First-principles data

SiOCH, modeled as methylated amorphous SiO2 with 2.8 Si-CH3 and 1.4 OH per nm², reaction O-[C3H9Si]* + Ru(EtCp)2 → O-Ru(EtCp)* + [C3H9Si]EtCp (Ru(EtCp)2 = bis(ethylcyclopentadienyl)ruthenium) at a full inhibitor layer of hexamethyldisilazane (bound by SiMe3(NHSiMe3) + H* → SiC3H9* + SiC3H11N; 0.7 per nm²), surface cell area 1.45 nm² | ωB97M-V//r2SCAN+rVV10 (remark: not checked against measurements; from a constrained structure, not a true saddle; one patch of a glass that a learned potential made; the slab may have a lower form) | E_TS relative to the separated reactants: 3.64 eV | barrier height measured from the adsorbed state: 4.48 eV
one Hf atom on defect-free freestanding single-layer 1T-TiS2 | rev-vdW-DF2 on r2SCAN+rVV10 geometries (remark: the same calculation in r2SCAN+rVV10 missed its lab check) | transition-state energy for penetration relative to the free atom: -5.27 eV